Relaxed structures from a DFT study of these cases:
- C on O's site with added F near the interface of amorphous SiO2 on amorphous InGaZnO4
- C on O's site near the interface of amorphous SiO2 on amorphous InGaZnO4

They can include metastable forms and reference structures, such as a clean host or a free molecule. Learned potentials proposed many of the starting structures, and made any amorphous part.

A periodic cell (CFGa20In20O149Si35Zn20, charge +5), relaxed in HSE06:
246
Lattice="11 0 0 0 11 0 0 0 26.3236" pbc="T T T"
O 6.902 4.528 0.002
Si 9.348 10.089 0.085
O 4.746 10.28 0.098
O 7.653 9.961 0.214
O 9.814 0.546 0.43
O 6.745 1.891 0.455
Zn 8.891 2.14 0.52
Zn 0.491 5.816 0.472
O 1.626 7.476 0.536
O 4.669 3.759 0.582
Ga 6.293 0.149 0.715
O 2.163 2.467 0.724
In 5.431 5.802 0.857
O 2.11 10.369 0.859
O 9.595 6.069 0.952
O 6.645 7.482 1.122
O 10.07 9.062 1.153
In 8.636 7.628 1.758
Ga 0.996 8.793 1.839
Zn 3.084 3.846 1.907
O 9.187 3.274 2.075
O 1.165 4.758 2.115
In 1.943 1.008 2.186
O 6.058 10.83 2.5
O 4.395 5.463 2.671
Zn 4.638 9.441 2.678
Ga 10.796 3.654 2.785
O 2.79 8.502 2.89
O 0.121 7.577 3.118
O 6.049 2.912 3.209
O 0.768 10.277 3.218
Zn 7.916 2.617 3.297
O 0.591 2.102 3.385
O 3.237 2.563 3.435
O 3.531 10.987 3.383
O 8.234 8.591 3.561
Zn 0.947 5.952 3.696
Zn 3.783 7.022 3.684
Zn 7.535 10.38 3.729
Ga 5.625 4.587 3.775
O 7.092 5.695 3.908
In 5.076 1.267 3.988
O 8.594 0.977 4.074
Ga 2.306 9.87 4.179
O 5.193 8.298 4.31
O 10.457 4.652 4.404
In 10.647 0.686 4.579
Zn 6.942 7.508 4.647
In 10.043 8.311 4.699
O 2.487 6.151 4.956
Ga 2.529 2.212 5.102
In 8.536 5.053 5.296
O 6.337 10.995 5.264
O 1.689 0.584 5.482
O 7.459 3.284 5.525
O 4.869 4.658 5.476
O 9.871 10.087 5.67
O 8.753 7.049 5.83
O 2.721 9.129 5.802
O 4.197 1.811 5.917
Zn 5.209 9.461 5.946
Zn 10.921 3.749 6.143
In 7.958 1.261 6.161
O 10.095 1.968 6.231
O 1.874 3.599 6.173
Ga 3.233 4.908 6.333
O 0.325 7.528 6.281
Ga 2.13 7.469 6.256
Ga 5.88 3.633 6.659
O 6.276 8.148 7.054
O 9.598 4.904 7.271
In 2.156 10.618 7.307
O 3.264 6.539 7.442
Ga 10.009 6.827 7.42
O 6.324 2.024 7.497
Ga 4.687 1.17 7.636
O 6.739 4.993 7.616
Zn 9.926 10.061 7.563
O 4.425 10.325 7.608
O 3.996 3.923 7.833
Zn 5.528 6.532 7.822
O 7.986 10.871 7.933
Ga 7.497 9.021 8.078
Zn 10.588 1.84 8.155
O 0.344 0.075 8.346
O 9.209 8.327 8.312
O 2.907 1.285 8.543
Ga 8.12 4.115 8.536
O 8.787 2.374 8.598
Ga 2.549 3.137 8.613
O 2.039 9.032 8.662
O 0.383 6.39 8.773
O 0.73 3.376 8.859
Ga 7.354 1.328 9.272
In 2.257 7.147 9.358
O 5.46 0.936 9.609
Ga 10.892 4.853 9.625
O 4.615 7.702 9.731
In 4.818 9.909 9.652
O 6.818 9.238 9.816
O 6.888 3.293 9.931
O 9.026 5.089 9.881
Zn 0.66 9.6 9.861
O 6.407 6.499 10.014
Zn 5.096 2.857 10.337
F 3.2 5.635 10.329
O 3.193 3.026 10.454
C 5.48 7.213 10.549
O 10.244 10.358 10.812
In 2.655 1.039 10.888
Ga 8.024 6.128 10.98
In 8.383 9.562 11.087
O 8.02 0.773 11.168
O 1.391 8.138 11.199
O 3.406 10.127 11.175
O 0.599 5.111 11.326
Ga 10.146 1.031 11.665
O 9.631 2.827 11.732
Zn 2.528 4.366 11.668
O 8.971 7.513 11.667
O 5.425 7.424 11.797
O 0.942 1.535 11.893
In 7.652 3.094 11.858
O 5.676 2.6 12.29
O 7.252 5.179 12.363
In 0.196 6.928 12.402
Zn 10.877 3.917 12.764
In 2.527 8.992 12.795
O 3.4 1.368 12.871
O 4.117 5.346 13.073
Ga 5.788 5.941 13.169
O 7.533 9.401 13.152
O 5.783 0.193 13.307
Zn 7.774 0.446 13.292
Si 4.925 1.597 13.331
O 9.764 0.148 13.357
O 1.931 4.236 13.55
O 2.065 6.944 13.584
O 10.085 5.573 13.665
Zn 8.634 7.882 13.666
O 10.463 8.51 13.676
O 1.274 10.398 13.803
Ga 5.835 9.411 13.864
In 1.637 1.686 13.982
Si 2.806 5.544 14.037
Si 10.716 10.044 14.123
O 7.977 2.196 14.326
O 10.741 2.659 14.283
O 6.255 7.474 14.361
O 4.042 9.214 14.384
O 4.887 2.209 14.79
O 6.334 5.133 15.035
Si 9.404 2.558 15.129
Si 9.688 5.473 15.222
O 8.511 6.666 15.364
In 6.436 3.163 15.532
O 8.934 4.072 15.622
O 3.307 5.576 15.571
Si 6.876 6.555 15.589
O 10.286 10.152 15.681
O 2.055 1.894 15.913
Si 4.006 9.601 16.024
O 5.433 10.429 16.083
O 10.943 5.65 16.171
O 9.569 1.598 16.392
O 2.746 10.434 16.486
O 7.839 10.733 16.538
Si 9.434 0.015 16.741
O 4.235 8.313 16.922
Si 2.372 0.914 17.114
O 4.485 3.727 17.067
Si 3.449 5.024 17.083
O 6.482 6.973 17.051
Si 6.427 0.106 17.201
O 6.187 1.782 17.252
O 1.97 4.708 17.625
Si 0.491 5.399 17.686
Si 5.126 7.376 17.897
O 3.696 1.354 17.979
Si 4.826 2.462 18.045
O 4.231 6.053 18.055
O 1.18 0.817 18.163
O 9.866 10.677 18.233
O 0.578 6.89 18.283
O 10.47 4.45 18.484
O 6.212 10.606 18.687
Si 10.884 0.619 19.1
O 5.705 8.1 19.204
O 10.047 1.98 19.314
O 5.309 2.972 19.466
O 2.572 8.039 19.596
Si 1.131 7.306 19.739
Si 10.289 3.495 19.795
Si 5.764 9.594 19.895
O 4.247 9.9 20.323
O 3.102 3.922 20.436
O 0.135 8.324 20.489
O 0.318 10.946 20.471
O 1.336 5.947 20.562
O 0.637 3.456 20.658
Si 4.669 3.774 20.742
O 9.059 4.037 20.698
O 5.255 5.275 20.86
Si 3.284 8.733 20.889
Si 1.755 4.498 21.11
O 6.675 9.768 21.188
Si 0.588 9.629 21.357
O 4.07 7.578 21.702
O 2.144 9.447 21.761
O 4.932 2.937 22.074
Si 5.019 6.328 22.077
Si 8.797 3.906 22.295
O 6.479 6.885 22.41
O 7.513 2.98 22.551
O 1.916 4.647 22.696
O 10.804 9.757 22.727
Si 6.736 10.321 22.746
O 8.882 7.984 22.839
O 6.052 0.775 22.873
Si 6.1 2.365 23.035
O 10.161 3.37 22.969
O 8.535 5.352 23.028
O 8.316 10.549 23.031
Si 7.849 6.822 23.22
O 4.358 5.5 23.322
Si 9.402 9.423 23.396
O 6.086 9.309 23.799
Si 2.913 5.005 23.902
Si 10.572 3.411 24.537
O 5.777 2.817 24.557
O 2.367 6.298 24.734
O 0.726 2.321 24.821
O 2.967 3.651 24.803
O 7.573 6.876 24.828
O 9.649 9.4 24.983
O 10.902 4.9 25.132
O 2.841 9.061 25.076
O 2.961 0.869 25.154
O 9.125 3.166 25.27
Si 2.23 2.324 25.422
In 8.729 5.241 25.626
In 6.209 8.436 25.598
Si 2.786 7.545 25.684
Si 3.151 10.432 25.909
Si 5.971 3.192 26.111
O 4.345 7.258 26.131

A periodic cell (CFGa20In20O149Si35Zn20, charge +3), relaxed in HSE06:
246
Lattice="11 0 0 0 11 0 0 0 26.3236" pbc="T T T"
Si 9.36 10.097 0.103
O 4.784 10.305 0.061
O 7.667 9.96 0.215
O 6.759 1.904 0.428
O 9.807 0.555 0.467
Zn 8.902 2.161 0.534
O 1.607 7.494 0.532
O 4.689 3.758 0.581
Zn 0.472 5.819 0.554
Ga 6.318 0.162 0.717
O 2.207 2.503 0.742
In 5.411 5.804 0.866
O 2.163 10.416 0.861
O 9.561 6.071 0.955
O 6.603 7.501 1.138
O 10.059 9.055 1.172
In 8.603 7.628 1.756
Ga 0.995 8.751 1.881
Zn 3.068 3.863 1.965
O 9.148 3.26 2.117
In 1.991 1.015 2.208
O 1.133 4.754 2.188
O 6.095 10.792 2.494
O 4.366 5.426 2.679
Zn 4.694 9.373 2.703
Ga 10.768 3.623 2.829
O 2.825 8.462 2.865
O 0.121 7.522 3.114
O 6.045 2.837 3.19
O 0.819 10.236 3.201
O 0.543 2.034 3.319
Zn 7.912 2.507 3.321
O 3.586 10.947 3.388
O 3.225 2.537 3.491
O 8.218 8.518 3.589
Ga 5.591 4.507 3.772
Zn 0.917 5.919 3.838
Zn 3.754 6.985 3.762
Zn 7.529 10.297 3.758
O 7.066 5.59 3.935
In 5.124 1.196 4.029
O 8.616 0.875 4.108
Ga 2.353 9.818 4.162
O 5.21 8.235 4.321
O 10.411 4.568 4.462
In 10.698 0.604 4.568
Zn 6.941 7.411 4.733
In 10.014 8.189 4.715
O 2.476 6.177 5.04
Ga 2.631 2.168 5.199
O 6.335 10.893 5.29
In 8.426 4.899 5.373
O 1.77 0.545 5.468
O 4.834 4.574 5.455
O 7.343 3.084 5.59
O 10.057 9.967 5.693
O 8.691 6.928 5.813
O 2.745 9.065 5.772
O 4.337 1.818 5.992
Zn 5.188 9.371 6.006
In 8.003 1.155 6.2
O 10.175 1.857 6.212
Zn 10.918 3.666 6.176
O 0.274 7.253 6.182
O 1.908 3.547 6.258
Ga 3.231 4.938 6.314
Ga 2.051 7.518 6.498
Ga 5.697 3.4 6.699
O 6.298 8.023 7.008
O 9.533 4.796 7.266
In 2.126 10.496 7.296
Ga 9.982 6.685 7.408
O 3.27 6.449 7.513
O 6.674 4.822 7.555
Zn 9.969 9.877 7.599
O 6.251 1.77 7.693
O 4.387 10.123 7.746
Ga 4.606 0.965 7.82
O 4.039 3.897 7.818
Zn 5.502 6.401 7.77
O 8.032 10.712 7.875
Ga 7.484 8.874 8.104
Zn 10.606 1.692 8.164
O 2.79 1.264 8.308
O 9.201 8.178 8.28
O 1.775 8.631 8.254
O 8.771 2.299 8.375
Ga 2.515 3.082 8.439
O 0.362 10.923 8.407
Ga 8.057 4.034 8.544
O 0.384 6.166 8.71
O 0.708 3.24 8.817
Ga 7.441 1.239 9.142
In 2.168 6.979 9.407
Ga 10.85 4.672 9.599
O 4.885 7.27 9.645
O 6.812 9.125 9.832
O 4.91 0.825 9.858
O 6.919 3.137 9.899
O 9.047 4.893 9.905
Zn 0.847 9.599 9.944
In 4.795 9.691 9.903
O 6.738 6.227 10.035
Zn 5.115 2.873 10.302
O 3.193 3.065 10.311
C 5.698 6.764 10.486
F 3.164 5.74 10.689
O 2.838 10.021 10.721
In 2.888 1.058 10.85
O 7.737 0.64 10.856
O 10.282 10.31 10.874
O 1.345 8.016 11.124
Ga 8.169 5.787 11.245
In 8.348 9.626 11.162
O 0.524 4.99 11.312
O 9.744 2.542 11.474
Zn 2.313 4.18 11.573
O 8.966 7.356 11.731
Ga 10.476 0.893 11.815
In 7.743 2.598 11.799
O 1.177 1.6 11.942
O 4.69 8.67 12.173
O 5.648 2.528 12.272
In 0.203 6.89 12.411
Ga 5.247 6.876 12.442
O 7.43 4.683 12.492
Zn 10.643 3.831 12.635
In 2.613 8.984 12.766
O 3.51 1.081 12.925
O 4.439 5.437 13.206
O 7.557 9.451 13.168
O 9.829 0.063 13.409
Si 4.975 1.534 13.422
O 2.199 6.852 13.412
O 2.236 4.133 13.498
O 5.908 0.223 13.578
O 10.178 5.535 13.642
Zn 8.631 7.915 13.636
Ga 5.666 9.381 13.648
O 10.511 8.44 13.725
O 1.331 10.32 13.767
In 1.8 1.87 14.006
O 8.105 2.196 14.045
In 6.033 4.04 14.01
Si 2.958 5.521 13.987
O 6.241 7.409 14.041
Zn 7.859 0.241 14.093
O 10.781 2.675 14.158
Si 10.805 9.968 14.169
O 4.007 9.256 14.576
O 4.937 2.479 14.695
Si 9.397 2.619 14.992
Si 9.668 5.528 15.182
O 8.461 6.705 15.218
O 9.009 4.105 15.517
O 3.284 5.638 15.541
Si 6.793 6.665 15.451
O 6.328 5.181 15.591
O 10.316 10.114 15.716
O 2.042 2.053 15.956
Si 3.953 9.739 16.149
O 9.632 1.625 16.23
O 10.863 5.839 16.185
O 5.343 10.569 16.26
O 7.831 10.861 16.356
O 2.652 10.59 16.494
Si 9.446 0.084 16.676
O 6.407 7.551 16.718
O 4.277 3.747 17.09
Si 3.478 5.127 17.073
Si 6.447 0.225 17.229
Si 2.37 1.061 17.16
O 4.048 8.526 17.181
O 6.196 1.812 17.348
O 1.969 5.004 17.65
Si 0.455 5.582 17.678
Si 5.17 7.551 17.807
O 4.417 6.14 17.921
O 3.691 1.436 18.03
Si 4.867 2.545 17.972
O 1.137 0.98 18.184
O 9.804 10.82 18.202
O 0.474 7.048 18.344
O 10.482 4.574 18.48
O 6.49 10.564 18.689
Si 10.829 0.75 19.082
O 5.826 8.092 19.184
O 9.988 2.106 19.316
O 5.311 3.098 19.421
O 2.572 8.083 19.624
Si 10.285 3.617 19.776
Si 1.115 7.396 19.777
Si 5.895 9.595 19.849
O 4.357 9.924 20.228
O 3.108 4.029 20.449
O 0.237 0.052 20.459
O 0.637 3.531 20.639
O 1.3 6.031 20.599
O 0.158 8.429 20.554
Si 4.688 3.867 20.689
O 9.091 4.177 20.728
Si 3.334 8.838 20.843
O 5.254 5.378 20.855
Si 1.75 4.575 21.103
O 6.728 9.757 21.208
Si 0.621 9.767 21.349
O 4.088 7.696 21.725
O 2.207 9.647 21.671
O 4.975 3.028 22.033
Si 5.019 6.419 22.069
Si 8.828 3.986 22.311
O 6.491 6.94 22.443
O 7.551 3.049 22.561
O 1.903 4.689 22.701
O 10.862 9.85 22.749
Si 6.773 10.367 22.734
O 6.095 0.833 22.809
O 8.921 8.043 22.856
Si 6.122 2.424 22.99
O 10.186 3.438 22.992
O 8.352 10.603 23.046
O 8.554 5.415 23.092
Si 7.866 6.898 23.243
O 4.348 5.581 23.311
Si 9.453 9.488 23.402
O 6.115 9.388 23.816
Si 2.911 5.061 23.889
O 5.785 2.835 24.528
Si 10.601 3.449 24.56
O 2.352 6.352 24.717
O 0.758 2.361 24.842
O 2.982 3.711 24.806
O 7.592 6.956 24.852
O 9.7 9.45 24.99
O 2.847 9.098 25.084
O 2.998 0.92 25.155
O 10.924 4.93 25.174
O 9.155 3.185 25.288
Si 2.268 2.376 25.438
In 8.731 5.27 25.598
In 6.184 8.47 25.6
Si 2.773 7.578 25.685
Si 3.18 10.475 25.907
Si 5.982 3.207 26.083
O 4.329 7.274 26.136
O 6.898 4.559 26.284

A periodic cell (CFGa20In20O149Si35Zn20, charge +3), relaxed in HSE06:
246
Lattice="11 0 0 0 11 0 0 0 26.3236" pbc="T T T"
Si 9.357 10.084 0.097
O 4.78 10.311 0.055
O 7.663 9.957 0.209
O 9.813 0.544 0.438
O 6.762 1.905 0.428
Zn 8.92 2.153 0.5
O 1.598 7.497 0.533
O 4.686 3.756 0.581
Zn 0.464 5.818 0.557
Ga 6.316 0.163 0.707
O 2.205 2.509 0.743
In 5.4 5.804 0.866
O 9.554 6.073 0.948
O 2.165 10.423 0.865
O 6.593 7.502 1.138
O 10.048 9.055 1.183
In 8.592 7.621 1.758
Ga 0.991 8.744 1.889
Zn 3.065 3.863 1.974
O 9.164 3.259 2.078
In 2 1.017 2.212
O 1.129 4.753 2.193
O 6.095 10.794 2.485
O 4.367 5.42 2.684
Zn 4.699 9.367 2.702
Ga 10.766 3.618 2.833
O 2.822 8.459 2.864
O 0.115 7.511 3.112
Zn 7.912 2.494 3.247
O 6.051 2.838 3.189
O 0.826 10.23 3.209
O 0.544 2.028 3.316
O 3.594 10.944 3.392
O 3.235 2.531 3.506
O 8.205 8.496 3.596
Zn 7.535 10.282 3.727
Ga 5.587 4.504 3.784
Zn 0.908 5.91 3.847
Zn 3.752 6.983 3.765
O 8.627 0.871 4.048
In 5.132 1.197 4.029
O 7.063 5.576 3.977
Ga 2.363 9.813 4.163
O 5.207 8.235 4.315
O 10.394 4.548 4.47
In 10.71 0.6 4.567
In 10.006 8.174 4.711
Zn 6.934 7.401 4.766
O 2.471 6.171 5.036
Ga 2.655 2.161 5.223
O 6.347 10.885 5.275
In 8.401 4.865 5.426
O 1.778 0.544 5.479
O 4.826 4.561 5.465
O 7.318 3.039 5.614
O 10.018 9.968 5.667
O 8.713 6.9 5.827
O 2.78 9.068 5.773
O 4.37 1.816 6.016
Zn 5.171 9.373 6.011
In 8.01 1.117 6.125
O 10.144 1.839 6.226
Zn 10.914 3.65 6.182
O 0.286 7.277 6.179
O 1.903 3.54 6.253
Ga 3.221 4.927 6.316
Ga 2.066 7.522 6.496
Ga 5.682 3.368 6.706
O 6.315 8.001 6.953
O 9.546 4.772 7.294
In 2.156 10.494 7.311
Ga 10.004 6.665 7.399
O 6.685 4.792 7.544
O 3.287 6.443 7.492
Zn 10.018 9.834 7.573
Zn 5.502 6.387 7.74
O 6.252 1.77 7.791
O 4.033 3.888 7.833
O 4.41 10.123 7.776
O 8.059 10.683 7.802
Ga 4.611 0.957 7.894
Ga 7.495 8.831 8.074
Zn 10.605 1.684 8.18
O 1.787 8.629 8.241
O 2.794 1.265 8.315
O 9.217 8.164 8.27
O 0.368 10.912 8.395
O 8.778 2.3 8.484
Ga 2.518 3.078 8.482
Ga 8.023 4.015 8.613
O 0.411 6.162 8.692
O 0.705 3.237 8.834
Ga 7.516 1.077 9.048
In 2.203 6.986 9.402
Ga 10.85 4.689 9.592
O 4.798 7.358 9.598
O 6.845 9.156 9.784
O 4.884 0.826 9.931
O 9.043 4.932 9.931
O 6.694 6.365 9.863
Zn 0.871 9.605 9.964
In 4.815 9.676 9.984
O 6.91 3.339 10.051
Zn 5.123 2.905 10.296
O 3.2 3.052 10.341
C 5.648 6.835 10.399
F 3.176 5.687 10.63
O 7.698 0.569 10.786
O 2.833 10.018 10.762
In 2.906 1.052 10.917
O 10.304 10.346 10.872
Ga 8.084 5.909 11.133
O 1.349 7.993 11.103
In 8.396 9.568 11.146
O 0.521 4.991 11.312
O 9.713 2.521 11.504
Zn 2.314 4.194 11.584
O 8.979 7.427 11.655
In 7.717 2.418 11.759
Ga 10.516 0.893 11.862
O 1.19 1.645 11.979
O 4.764 8.629 12.157
O 5.696 2.582 12.343
Ga 5.501 6.733 12.43
In 0.175 6.904 12.394
O 6.999 5.376 12.512
Zn 10.627 3.842 12.616
In 2.662 8.926 12.77
O 3.531 1.144 12.971
O 7.572 9.458 13.131
O 4.391 5.492 13.214
O 9.841 0.064 13.43
O 2.128 6.869 13.445
Si 5.005 1.55 13.48
O 2.226 4.16 13.514
O 5.926 0.229 13.587
O 10.087 5.543 13.601
Zn 8.584 7.882 13.619
Ga 5.673 9.362 13.634
O 10.461 8.421 13.722
O 1.33 10.254 13.729
In 1.825 1.967 14.034
O 8.116 2.207 13.986
In 5.933 4.117 14.013
Si 2.932 5.564 14.001
Zn 7.875 0.217 14.114
O 10.785 2.712 14.155
O 6.23 7.503 14.155
Si 10.813 9.938 14.166
O 3.996 9.291 14.557
O 4.958 2.494 14.751
Si 9.389 2.628 14.966
Si 9.644 5.531 15.169
O 8.465 6.722 15.255
O 8.981 4.106 15.497
Si 6.8 6.699 15.509
O 6.327 5.211 15.604
O 3.272 5.65 15.556
O 10.329 10.102 15.717
O 2.03 2.068 15.989
O 10.872 5.81 16.148
Si 3.952 9.747 16.134
O 9.617 1.619 16.192
O 5.338 10.582 16.255
O 7.83 10.856 16.345
O 2.653 10.597 16.502
Si 9.45 0.08 16.659
O 6.444 7.528 16.822
O 4.282 3.759 17.101
Si 3.467 5.13 17.085
Si 6.445 0.223 17.228
Si 2.373 1.062 17.177
O 4.063 8.523 17.153
O 6.204 1.811 17.36
O 1.955 4.983 17.649
Si 0.449 5.578 17.655
Si 5.155 7.553 17.839
O 4.383 6.15 17.948
O 3.698 1.442 18.038
Si 4.874 2.551 17.977
O 1.144 0.973 18.207
O 9.798 10.836 18.19
O 0.485 7.051 18.311
O 10.458 4.593 18.465
O 6.484 10.551 18.683
Si 10.819 0.759 19.081
O 5.772 8.1 19.231
O 9.984 2.121 19.3
O 5.316 3.104 19.426
O 2.569 8.117 19.602
Si 1.12 7.409 19.746
Si 10.272 3.634 19.76
Si 5.877 9.612 19.863
O 4.344 9.961 20.249
O 0.197 0.058 20.465
O 3.101 4.014 20.451
O 0.15 8.431 20.524
O 0.624 3.557 20.622
O 1.324 6.048 20.572
Si 4.683 3.871 20.69
O 9.077 4.184 20.717
O 5.231 5.389 20.849
Si 3.32 8.86 20.838
Si 1.747 4.588 21.09
O 6.721 9.777 21.214
Si 0.597 9.765 21.337
O 4.065 7.71 21.719
O 2.183 9.657 21.663
O 4.978 3.04 22.037
Si 4.997 6.433 22.06
Si 8.823 3.988 22.301
O 6.471 6.949 22.435
O 7.556 3.039 22.555
O 1.889 4.706 22.69
O 10.844 9.83 22.741
Si 6.762 10.373 22.745
O 6.086 0.838 22.826
O 8.9 8.038 22.848
Si 6.122 2.431 22.992
O 10.189 3.454 22.977
O 8.534 5.413 23.084
O 8.34 10.599 23.069
Si 7.844 6.895 23.235
O 4.331 5.594 23.305
Si 9.44 9.475 23.404
O 6.096 9.388 23.817
Si 2.897 5.072 23.882
O 5.791 2.851 24.53
Si 10.598 3.459 24.547
O 2.339 6.36 24.715
O 0.751 2.37 24.842
O 2.971 3.721 24.8
O 7.571 6.95 24.846
O 9.695 9.417 24.991
O 2.838 9.104 25.087
O 2.99 0.927 25.154
O 10.916 4.937 25.171
O 9.146 3.191 25.263
Si 2.262 2.385 25.438
In 8.722 5.273 25.591
In 6.173 8.468 25.598
Si 2.762 7.583 25.686
Si 3.176 10.482 25.906
Si 5.983 3.211 26.087
O 4.318 7.274 26.137
O 6.898 4.561 26.3

A periodic cell (CFGa20In20O149Si35Zn20, charge +2, net moment 1 μB), relaxed in HSE06:
246
Lattice="11 0 0 0 11 0 0 0 26.3236" pbc="T T T"
O 4.792 10.326 0.026
Si 9.347 10.099 0.098
O 7.655 9.977 0.197
O 9.797 0.563 0.428
O 6.755 1.919 0.416
O 1.597 7.511 0.524
Zn 8.894 2.17 0.557
O 4.682 3.775 0.566
Zn 0.473 5.825 0.563
Ga 6.311 0.18 0.71
O 2.208 2.522 0.729
O 2.177 10.449 0.845
In 5.409 5.818 0.871
O 9.564 6.076 0.956
O 6.625 7.497 1.126
O 10.04 9.065 1.174
In 8.616 7.62 1.796
Ga 0.983 8.746 1.901
Zn 3.054 3.884 1.971
O 9.124 3.273 2.127
In 1.988 1.032 2.201
O 1.121 4.767 2.187
O 6.089 10.801 2.479
O 4.356 5.439 2.67
Zn 4.683 9.386 2.712
Ga 10.751 3.637 2.832
O 2.797 8.475 2.857
O 0.081 7.52 3.108
O 6.03 2.859 3.163
O 0.808 10.247 3.181
O 0.519 2.037 3.289
Zn 7.902 2.537 3.372
O 3.584 10.957 3.375
O 3.206 2.543 3.471
O 8.206 8.527 3.607
Ga 5.591 4.528 3.767
Zn 3.736 7.001 3.761
Zn 7.519 10.307 3.755
O 7.064 5.614 3.933
Zn 0.891 5.927 3.863
In 5.122 1.214 4.015
O 8.615 0.877 4.103
Ga 2.338 9.846 4.16
O 5.195 8.246 4.301
O 10.398 4.577 4.461
In 10.693 0.616 4.565
In 10.004 8.197 4.738
Zn 6.925 7.426 4.775
O 2.471 6.185 5.026
Ga 2.628 2.184 5.191
O 6.325 10.907 5.271
O 1.772 0.555 5.439
O 4.836 4.597 5.448
In 8.412 4.914 5.392
O 7.346 3.085 5.541
O 10.089 9.974 5.704
O 8.686 6.937 5.826
O 2.722 9.068 5.755
O 4.34 1.85 5.965
Zn 5.169 9.387 5.989
In 8.003 1.161 6.203
O 10.177 1.87 6.205
O 1.903 3.568 6.23
Zn 10.915 3.68 6.185
O 0.27 7.219 6.167
Ga 3.225 4.952 6.305
Ga 2.038 7.529 6.505
Ga 5.692 3.405 6.682
O 6.295 8.014 6.961
O 9.535 4.798 7.271
In 2.112 10.507 7.288
Ga 9.993 6.684 7.425
O 6.697 4.815 7.525
O 3.264 6.458 7.5
Zn 9.959 9.886 7.617
O 6.252 1.78 7.662
Zn 5.502 6.387 7.748
O 4.367 10.145 7.695
Ga 4.598 0.982 7.8
O 4.04 3.911 7.806
O 8.016 10.704 7.862
Ga 7.473 8.858 8.086
Zn 10.602 1.7 8.167
O 1.76 8.633 8.238
O 2.784 1.286 8.273
O 9.198 8.176 8.277
O 8.758 2.287 8.361
Ga 2.522 3.098 8.448
O 0.356 10.935 8.411
Ga 8.062 4.031 8.553
O 0.392 6.175 8.724
O 0.71 3.248 8.802
Ga 7.42 1.232 9.132
In 2.19 6.992 9.416
Ga 10.87 4.674 9.607
O 4.922 7.132 9.61
O 4.906 0.845 9.822
O 6.795 9.091 9.812
O 6.916 3.135 9.894
O 9.068 4.855 9.92
In 4.777 9.698 9.865
Zn 0.856 9.608 9.951
O 6.806 6.183 10.06
Zn 5.112 2.864 10.302
O 3.189 3.074 10.315
C 5.731 6.683 10.476
F 3.153 5.76 10.75
O 2.824 10.032 10.732
O 7.717 0.626 10.845
In 2.874 1.065 10.857
O 10.284 10.3 10.885
O 1.345 8.014 11.133
In 8.341 9.605 11.126
O 0.527 4.97 11.328
Ga 8.209 5.752 11.277
O 9.738 2.516 11.493
Zn 2.316 4.176 11.595
Ga 10.483 0.874 11.827
In 7.737 2.579 11.792
O 9.012 7.317 11.754
O 1.172 1.615 11.967
O 4.679 8.623 12.177
O 5.646 2.513 12.277
Ga 5.237 6.84 12.419
In 0.206 6.877 12.415
O 7.452 4.646 12.516
Zn 10.65 3.802 12.643
In 2.606 8.977 12.758
O 3.507 1.077 12.936
O 4.445 5.412 13.223
O 7.559 9.433 13.157
O 9.838 0.053 13.431
Si 4.977 1.517 13.428
O 2.196 6.834 13.429
O 2.241 4.116 13.524
O 5.905 0.201 13.575
Zn 8.646 7.913 13.633
Ga 5.668 9.352 13.626
O 10.192 5.508 13.655
O 10.527 8.43 13.757
O 1.34 10.327 13.799
In 1.797 1.85 14.023
In 6.045 4.019 14.019
Si 2.961 5.508 13.997
O 6.25 7.38 14.032
Zn 7.864 0.225 14.055
O 8.102 2.177 14.068
O 10.78 2.665 14.185
Si 10.815 9.96 14.192
O 4.019 9.252 14.583
O 4.955 2.454 14.709
Si 9.393 2.606 15.01
Si 9.67 5.51 15.184
O 8.468 6.69 15.22
Si 6.799 6.649 15.441
O 9.008 4.093 15.539
O 6.332 5.168 15.603
O 3.29 5.638 15.554
O 10.325 10.108 15.741
O 2.046 2.044 15.976
Si 3.963 9.734 16.149
O 10.865 5.827 16.191
O 9.631 1.621 16.258
O 5.34 10.577 16.28
O 7.835 10.849 16.379
O 2.659 10.578 16.513
Si 9.446 0.077 16.69
O 6.417 7.54 16.712
O 4.275 3.743 17.101
Si 3.485 5.128 17.079
Si 6.454 0.227 17.235
Si 2.379 1.049 17.173
O 4.06 8.52 17.183
O 6.207 1.815 17.358
O 1.977 5.014 17.666
Si 0.46 5.581 17.679
Si 5.184 7.546 17.8
O 4.43 6.136 17.931
O 3.701 1.43 18.044
Si 4.873 2.541 17.975
O 1.152 0.966 18.209
O 9.809 10.814 18.219
O 0.466 7.051 18.342
O 10.492 4.574 18.489
O 6.494 10.574 18.701
Si 10.835 0.745 19.091
O 5.838 8.092 19.179
O 9.999 2.105 19.323
O 5.315 3.097 19.425
O 2.568 8.089 19.617
Si 10.292 3.616 19.78
Si 1.112 7.401 19.77
Si 5.9 9.593 19.846
O 4.36 9.92 20.226
O 0.233 0.055 20.478
O 3.109 4.034 20.452
O 1.299 6.035 20.591
O 0.158 8.432 20.555
O 0.64 3.535 20.651
Si 4.69 3.865 20.689
O 9.092 4.173 20.726
Si 3.335 8.837 20.837
O 5.26 5.374 20.856
Si 1.752 4.584 21.104
O 6.729 9.756 21.207
Si 0.623 9.765 21.357
O 4.085 7.69 21.714
O 2.211 9.645 21.67
O 4.972 3.022 22.031
Si 5.023 6.42 22.065
Si 8.826 3.986 22.31
O 6.494 6.947 22.429
O 7.548 3.049 22.554
O 1.904 4.714 22.698
Si 6.78 10.365 22.732
O 6.101 0.831 22.812
O 8.923 8.043 22.842
O 10.871 9.838 22.76
Si 6.121 2.424 22.99
O 10.18 3.441 22.997
O 8.361 10.603 23.036
O 8.55 5.419 23.078
Si 7.866 6.901 23.235
O 4.354 5.588 23.309
Si 9.455 9.482 23.402
O 6.128 9.38 23.809
Si 2.913 5.08 23.889
O 5.782 2.845 24.521
Si 10.597 3.46 24.566
O 2.361 6.373 24.713
O 0.76 2.375 24.832
O 2.982 3.727 24.794
O 7.593 6.96 24.841
O 9.687 9.433 24.99
O 3.002 0.94 25.13
O 2.846 9.115 25.076
O 10.924 4.945 25.168
O 9.158 3.196 25.302
Si 2.27 2.391 25.43
In 8.728 5.281 25.607
In 6.195 8.482 25.608
Si 2.771 7.599 25.689
Si 3.185 10.497 25.892
Si 5.977 3.222 26.078
O 4.327 7.295 26.144
O 6.892 4.573 26.271
